formula; space group; system; method; remark; result
AlN(0001), with three F for every four top Al atoms; -; "surface F atom (bonded to Al; 0.1 Å below the adsorbate-free surface's top heavy atom; one of 5 alike) beside intact adsorbed pyridine, coverage 1.00 per nm²"; r²SCAN ΔSCF on r²SCAN+rVV10 geometries; "its lab check passed, but had no case like this; the slab has an unscreened polarization field; the slab's own field lowers the top's lines by roughly 0.55 eV against the substrate's; a bond of the surface opens"; binding energy E_b of the fluorine 1s level with respect to the vacuum level of the surface without adsorbates (calibrated to one measured line) 690.22 eV
ordered AlSb0.75As0.25; P-43m; substitutional S on the As site (S_As), ordered alloy, elemental reference states for all atomic chemical potentials; rev-vdW-DF2 with HSE06 band edges; not checked against measurements; "defect formation energy at mid-gap -0.28 eV; ground-state defect charge for E_F − E_V = E_g/2 1 e"
non-crystalline In2O3; -; "O atom (bonded to 4 In; 3.10 Å from the defect) at an O vacancy holding one H (charge +1; as H on metal; the missing O was bonded to 4 In; nearest metals In at 2.0 Å, In at 2.1 Å, In at 2.2 Å, In at 2.9 Å and In at 3.5 Å)"; HSE06 on r²SCAN geometries; "such values missed their lab check; a learned potential made the glass"; ¹⁷O C_Q 3.24 MHz
hydroxylated (-111) surface of monoclinic HfO2 with 2.3 terminal and 2.3 bridging OH groups per nm²; -; "C atom (in C6H19N3OTa; bonded to 3 H and N; one of 6 alike) of the adsorbed product of the step O-Ta(NMe2)4* + H2O → O-Ta(NMe2)3(OH)* + HNMe2 (earlier: Ta(NMe2)5 binds at O-H and loses NMe2 as HNMe2), surface coverage 0.76 nm⁻²"; r²SCAN ΔSCF on r²SCAN+rVV10 geometries; "its lab check passed, but had no case like this; the product may have lower forms"; binding energy E_b of the carbon 1s level with respect to the vacuum level of the surface without adsorbates (calibrated to one measured line) 290.49 eV
substitutional In on an Al site near the amorphous Al2O3/amorphous InGa3Zn2O8 interface; -; at a depth of 2.3 Å in amorphous Al2O3 from interface 2, 4-fold coordinated by O; DFT (r2SCAN); "one site in one model; involves a charge at which the stack's own anions bond to each other; the same calculation in HSE06 missed its lab check"; Hubbard U of the defect level, U_eff, with q = +1 as the middle charge state -0.02 eV
α-cristobalite SiO2(101) with a single-silanol density of 4.9 nm⁻²; -; "band of the O-H stretch of weakly hydrogen-bonded OH bonded to Si (the higher in wavenumber of 2 such; one mode per cell) at the reacting site before the step O-HfBr3* + H → O-HfBr2* + HBr (earlier: HfBr4 binds at O-H and loses Br as HBr), 1.6 nm² supercell"; rev-vdW-DF2; not checked against measurements; per-cell infrared absorption intensity for light polarized normal to the surface 93 km/mol
3C-silicon carbide; F-43m; pair made of substitutional P on the Si site and a Si vacancy (P_Si–V_Si), charge-state-specific ground-state geometry; DD-r²SCAN; not checked against measurements; "lowest diagonal component of the elastic dipole tensor in its principal axes, for charge state -1 and a Fermi level at the valence band edge (positive if it swells the crystal) -3.3 eV; intermediate principal value of the elastic dipole tensor (positive = expansive) for charge state -1, Fermi level at the VBM -2.7 eV; most positive principal value of the elastic dipole tensor for charge state -1, Fermi level pinned at the VBM (positive for an expansive defect) 5.8 eV"
CH3CCHC(CH3)O* → CH3CCHCCH3* + O* on Al/Cu-terminated θ-CuAl2(101); -; -; rev-vdW-DF2; "this method missed its lab check; the surface itself rearranges"; reaction barrier measured from the adsorbed reactant 0.63 eV
SiH2Cl2 adsorbed on Si-terminated MnP-type RhSi(011) (axes b < a < c) precovered with 20.2 Rh per nm²; -; 1.58 nm² cell; r²SCAN+rVV10//rev-vdW-DF2; "the same calculation in rev-vdW-DF2 missed its lab check on clean surfaces; an adsorbed state may be short-lived; it may split as it lands"; ΔE_ads (negative for stable adsorption) -1.12 eV
near-interface P vacancy in a pseudomorphic In0.5Ga0.5As/InP(001) heterostructure; -; 2.3 Å inside the InP layer from interface no. 1, 4-fold In coordination; DFT (r2SCAN); "one site in one model; the same calculation in HSE06 missed its lab check"; "Hubbard U of the defect level, U_eff, with q = +2 as the middle charge state -0.42 eV; Hubbard U of the defect level, U_eff, with q = +1 as the middle charge state 1.09 eV; Hubbard U of the defect level, U_eff, with q = 0 as the middle charge state -0.11 eV; Hubbard U of the defect level, U_eff, with q = -1 as the middle charge state 0.73 eV"
alpha-Al2O3; R-3c; Hf on Al's site next to Hf on Al's site, charge -2, atom: Hf with 6 O at 2.02 to 2.29 Å, part of the defect; DFT (r2SCAN); -; ground-state partial charge on hafnium from Bader analysis 1.69 e
the aqueous oxidation of the Ge-S bond of GeH2(OH)-SGeH3 (a cluster model of GeS2) by H2O2; -; 3 further explicit waters, etchant at 1 mol/L, an alternative to the lowest path found, multistep oxidation; PBE0-D3(BJ)/SMD//B3LYP-D4; this method missed its lab check; ΔG‡ at 25 °C (maximum rise in G from the reactants or any prior minimum) 135.7 kJ mol⁻¹
adatom-reconstructed clean Ge(111)-2×2; -; "reaction H2O(g) → OH* + H* (dissociative adsorption; OH goes to the Ge adatom and H to the Ge rest atom) at an adatom and the nearest rest atom (bare Ge and bare Ge), surface cell area 1.66 nm²"; HSE06-D3(BJ)//r²SCAN+rVV10; not checked against measurements; "energy of adsorption before reaction, with negative values for bound states -0.29 eV; energy of the product relative to the separated reactants -0.75 eV"
ruthenium aluminide; Pm-3m; V_Ru migration, matrix self-diffusion; optB86b-vdW on r²SCAN geometries; "not checked against measurements; activation energies built on it missed their lab check"; 3D migration barrier 2.12 eV
TiN(100) surface without adsorbates; -; one impact of a neutral 5 eV F atom, incidence angle 0°, b = 1.08 Å from the topmost N and b = 1.12 Å from Ti 0.2 Å below the top, T_slab = 0 K, depth below the uppermost host atom, negative above; r²SCAN molecular dynamics; "the total energy wasn't well conserved; one trajectory, not a mean"; "E_k(slab) after 50.8 fs 2.61 eV; E_k(slab) after 62 fs 2.48 eV; E_k(slab) after 86.3 fs 3.84 eV; E_k(slab) after 122.5 fs 3.98 eV; E_k(slab) after 228.9 fs 3.99 eV; E_k(slab) after 304.7 fs 3.33 eV"
In-Ga-Zn oxide (amorphous, 1:1:4 metal atomic ratio); -; "O atom (bonded to 2 In and 2 Zn; 3.28 Å from the defect) at an O vacancy (charge 0; the missing O was bonded to 2 In and 2 Zn; nearest metals In at 1.5 Å, Zn at 1.8 Å, Zn at 2.2 Å, Ga at 3.0 Å and In at 3.1 Å)"; LAK on r²SCAN geometries; "such values missed their lab check; a learned potential made the glass"; ¹⁷O C_Q 2.65 MHz
clean (010) face of beta-Ga2O3; -; "etch step *OH + *OH → *O + H2O(g) (H2O forming from OH and a neighbouring OH; once the site has reacted with 2 HF), 1.37 nm² supercell"; rev-vdW-DF2//r²SCAN+rVV10; "not checked against measurements; a better way to the gas may need less; the product is barely a minimum; the surface is metastable, as it has a lower form"; energy required to desorb the volatile reaction product 0.99 eV
copper; Fm-3m; palladium as a solute on the (100) face, unreconstructed vicinal (9 -1 1) surface, steps along [011], terrace width 11.4 Å, one Pd per 7.6 Å of step length, relative to Pd substituting for a surface-layer Cu atom at the terrace center; r²SCAN+rVV10 on rescaled PBEsol geometries; not checked against measurements; "site energy for substitution of a step-edge Cu atom 0.00 eV; substitutional site energy at a surface-layer Cu position at the step bottom -0.07 eV; E_site (solute adatom attached to the step, μ_Cu = E_bulk per atom) 0.37 eV; site energy of the solute adsorbed on the terrace, with a bulk reservoir for the extra copper atom 0.87 eV"
gas-phase proton-transfer reaction SiClI3 + HI → SiI4 + HCl; -; -; CCSD(T)//ωB97X-D3(BJ); "the same calculation in ωB97M-V missed its lab check on activation energies; its basis overbinds saddles with such heavy atoms, so the barrier is probably too low"; ΔH‡(298 K) relative to separated reactants on the singlet surface 176.8 kJ mol⁻¹
bare Rh(111); -; "band of the antisymmetric deformation of CH3 bonded to two Rh (the higher in wavenumber of 2 such; one mode per cell) at the reacting site after the step OMe* → O* + CH3* (earlier: OMe is adsorbed alone), 1.0 nm² cell"; rev-vdW-DF2; "such values missed their lab check in r2SCAN+rVV10; the product may have lower forms"; ν̃_harm 1383 1/cm
aqueous cleavage of the Ge-O bond of Ge(GeH3)3-OH (a cluster model of germanium) by acid hydrolysis with H3O⁺; -; with 3 extra explicit water molecules and 1 M etchant, via an associative route; ωB97M-V/SMD//B3LYP-D4; this method missed its lab check; "Gibbs free energy of the reactant complex relative to the separated reactants at 25 °C 15.2 kJ mol⁻¹; first transition-state free energy with respect to infinitely separated reactants (germanium–oxygen bond formation and hydrogen transfer, 25 °C) 29.3 kJ mol⁻¹; Gibbs free energy of the intermediate (adduct) relative to the separated reactants at 25 °C 12.1 kJ mol⁻¹; relative free energy of the product complex (PC) at 25 °C, with the sum of the isolated reactants set to zero 12.9 kJ mol⁻¹"
oxygen vacancy in amorphous In–Ga–Zn–O (In:Ga:Zn = 5:1:3); -; 168-atom model no. 4; HISS + transition-state theory with r²SCAN prefactors; "a learned potential made the glass; not checked against measurements; corrected for the glass's own relaxation"; "log D (base 10, D in cm²/s) for the +2 charge state at 100 °C -25.3; log D (base 10, D in cm²/s) for the +2 charge state at 200 °C -20.3; log D (base 10, D in cm²/s) for the +2 charge state at 300 °C -17.0"
anatase TiO2(001) hydroxylated to 4.7 terminal OH groups/nm²; -; N atom (bonded to 2 C, and to Ti of the surface) of intact adsorbed imidazole, surface coverage 0.78 nm⁻²; PBEsol ΔSCF on r²SCAN+rVV10 geometries; the real surface's full reconstruction is left out; binding energy E_b of the nitrogen 1s level with respect to the vacuum level of the surface without adsorbates (calibrated to one measured line) 405.05 eV
In-Ga-Zn oxide (amorphous, 3:1:2 metal atomic ratio); -; "Ga atom (bonded to 4 O; to 5 O without the defect; 1.96 Å from the defect) at an O vacancy (charge +2; the missing O was bonded to 2 In, 1 Ga and 1 Zn; nearest metals In at 1.9 Å, Ga at 2.0 Å, In at 2.6 Å, In at 2.9 Å and Zn at 3.2 Å)"; DFT (r2SCAN); "not checked against measurements; a learned potential made the glass; includes a lasting rearrangement of the glass; without the cell's charged background, about 0.2 eV higher per unit of positive charge; with the core hole its sign may differ"; "ΔE_B(Ga 1s, initial state) with respect to the pristine-film Ga average 0.20 eV; initial-state gallium 1s core-electron binding energy minus that of the same atom without the defect 0.39 eV"
dititanium nitride; P4_2/mnm; Rh diffusing by the vacancy mechanism, occupying the Ti lattice site, associated with a missing Ti atom; DFT (r2SCAN); not checked against measurements; E_b(solute–vacancy), with E_b > 0 for attraction 0.57 eV
AlP (F-43m) with Sn on 1.56% of the Al sites (3.8×10²⁰ cm⁻³); -; periodic array of neutral dopants, at the undoped r2SCAN lattice; DFT (r2SCAN); not checked against measurements; "mean Δa/a_0 (free cell) 0.074 %; solute lattice expansion coefficient (linear strain per solute number density) 1.94 Å³; theoretical ΔE_g from dopant-induced strain only 0.004 eV"
tantalum hemicarbide; P-3m1; Cl hopping between interstitial positions, Cl replacing C at rest, the C atom expelled, D along [001] (slowest direction); PBEsol + harmonic transition-state theory on rescaled r²SCAN geometries and vibrations; "not checked against measurements; the lowest interstitial has a host atom off its site, which may take a high barrier to reach; in the undisturbed crystal it would dissolve less, bind to vacancies more strongly and perhaps move faster; one saddle of the network is mostly a move of host atoms, with an assumed prefactor; one hop wasn't confirmed by a DFT saddle, so a barrier may be higher; most of the impurity would be trapped at vacancies, so a measured diffusivity would be lower; reaching this path from the most stable site may cost more"; "base-10 logarithm of the diffusivity D (m²/s) at 100 °C -58.6; base-10 logarithm of the diffusivity D (m²/s) at 400 °C -35.6; base-10 logarithm of the diffusivity D (m²/s) at 800 °C -25.0; diffusion activation energy Q (from the slope of the Arrhenius plot at 400 °C) 3.82 eV; base-10 logarithm of the Arrhenius prefactor for diffusion in m²/s at 400 °C -7.0"
wurtzite GaN; P63mc; As on N's site next to interstitial Li, in its lowest form at each charge; hybrid DFT (HSE06); "the pair may not be bound; not checked against measurements"; "defect level E(+2/+1) − E_v, hydrostatic strain with ΔV/V₀ = -1.5% 0.051 eV; defect level E(+2/+1) − E_v, hydrostatic strain with ΔV/V₀ = +1.5% 0.063 eV; ε(+2/+1) − E_VBM at -2% biaxial (001) strain 0.053 eV; ε(+2/+1) − E_VBM at +2% biaxial (001) strain 0.091 eV; defect level E(+2/+1) − E_v in the most stable orientation, uniaxially stressed along [100] to -1% strain 0.045 eV; defect level E(+2/+1) − E_v in the most stable orientation, uniaxially stressed along [100] to +1% strain 0.047 eV"
a-SiO2 between two TiN(001) contacts (1.7 extra O/nm²); -; "O atom (bonded to 1 Si at 1.62 Å and 1 Ti at 1.88 Å with an angle of 95°; bonded to the added Ti; 4.0 Å into the amorphous SiO2 from the electrode's outer plane) at Ti on Si's site (2.1 Å into the amorphous SiO2 from the electrode's outer plane) in a stack"; PBEsol ΔSCF on r²SCAN geometries; "atoms' shifts narrowly missed their lab check; one small model of the interface; the shift's zero is unsure by a few tenths of an eV"; "O 1s BE shift (reference: mean peak position in defect-free amorphous SiO2, 3–5.5 Å from the metal) -2.08 eV; O 1s core-level shift in the initial-state approximation, referenced to the average over sites 3–5.5 Å from the metal in defect-free a-SiO2 -0.71 eV; O 1s core-level shift due to final-state effects, taking as reference the mean line 3 to 5.5 Å from the metal in the defect-free amorphous SiO2 layer -1.37 eV"
Al on In's site with added F near the interface of amorphous HfO2 on amorphous In2O3; -; 0.3 Å into the amorphous In2O3 from interface 1; hybrid DFT (HSE06); "one site in one model; its depth differs with its charge"; "total spin magnetisation in charge state 0 1 Bohr magnetons; largest atomic Hirshfeld spin population, on O, charge state 0 0.47 Bohr magnetons"
a-InGaZnO4 with 6.9 surface OH sites per nm²; -; band of the O-H stretch of hydrogen-bonded OH bonded to Ga and In (one mode per cell) at the reacting site before the step O-H* + MoO2Cl2 → O-MoO2Cl* + HCl, 1.2 nm² supercell; DFT-PBEsol; "such values missed their lab check in r2SCAN+rVV10; one small patch, and a learned potential made the glass"; ν̃_harm 3112 1/cm
clean gold (111) surface; -; ordered monolayer of the phosphonic acid C11H25O4P (R-PO(OH)2 → RPO3H* + ½ H2, R = 11-hydroxyundecyl); BEEF-vdW on rev-vdW-DF2 geometries; "this kind of calculation missed its lab check; without the herringbone reconstruction"; optimal packing density among 3.43, 3.92 and 4.58 (lowest energy per molecule) 3.43 molecules/nm²